Computed values

GaRuNi3Y4 (No. 8) / DFT-HSE06 (remark: doubtful: it includes the strain energy of another functional's geometry) / energy of mixing from Y4Ni4Ga and Y4Ru4Ga in the C2/m structure: -17.91 meV/atom